Simulation summary

LaZnGe (P63/mmc) / GGA-PBEsol / density of states within about 0.2 eV of the Fermi level: 0.733 states/eV per atom / shear modulus (Hill average): 57.75 GPa / Young's modulus (Hill average): 139.5 GPa / elastic constant C11: 173.9 GPa / elastic constant C12: 44.60 GPa / elastic constant C13: 44.68 GPa
MgPd6Ga (P4/mmm) / vdW-DF2 / density of states within about 0.2 eV of the Fermi level: 1.135 states/eV per atom
Mg$_{2}$Y$_{3}$ intermetallic (P4/mmm), at 6 GPa / OFR2 / density of states within about 0.2 eV of the Fermi level: 1.193 states/eV per atom
LuN$_{2}$ (lutetium nitride) (Fm$\bar{3}$m), on the lattice of NpN2 / rMS-RPBEl / density of states within about 0.2 eV of the Fermi level: 1.189 states/eV per atom / mean Fermi velocity: 3.699 10⁵ m/s
Ir8Ni (I4/mmm), +1.5% uniaxial strain along [100] / GGA-PBEsol / density of states within about 0.2 eV of the Fermi level: 1.077 states/eV per atom / energy relative to the unstrained cell: 5.032 meV/atom / uniaxial stress, positive in tension: 7.538 GPa
AuAg2Bi4 (C2/m) / GGA-PBEsol / density of states within about 0.2 eV of the Fermi level: 0.397 states/eV per atom / shear modulus (Hill average): 13.74 GPa / Young's modulus (Hill average): 38.75 GPa / Poisson's ratio (Hill average): 0.410 / longitudinal speed of sound in a polycrystal: 2.779 km/s / transverse speed of sound in a polycrystal: 1.087 km/s
YPd5Al2 (I4/mmm), at 15 GPa / BEEF-vdW / density of states within about 0.2 eV of the Fermi level: 0.264 states/eV per atom
FeNi$_{3}$S$_{4}$ (iron nickel sulfide) (P$\bar{4}$3m) / MGGAC (remark: doubtful) / density of states within about 0.2 eV of the Fermi level: 0.472 states/eV per atom / largest spin moment on one atom: 2.431 μB
CoIr$_{2}$Si$_{4}$ (cobalt iridium silicide) (C2/m) / optPBE-vdW / density of states within about 0.2 eV of the Fermi level: 0.330 states/eV per atom / spin polarisation near the Fermi level: 4.79 % / largest spin moment on one atom: 0.360 μB
Ru$_{3}$Ge (ruthenium germanide) (P6$_{3}$/mmc) / GGA-PBEsol / density of states within about 0.2 eV of the Fermi level: 1.488 states/eV per atom
MoO$_{3}$ (molybdenum oxide) (P6/mmm) / r2SCAN+rVV10 / density of states within about 0.2 eV of the Fermi level: 0.153 states/eV per atom / mean Fermi velocity: 5.973 10⁵ m/s
TaMoS2Se2, sheet, +4% uniaxial strain along a shortest lattice vector / r²SCAN / density of states within about 0.2 eV of the Fermi level: 0.418 states/eV per atom / energy relative to the unstrained cell: 16.30 meV/atom / uniaxial stress, positive in tension: 3.890 N/m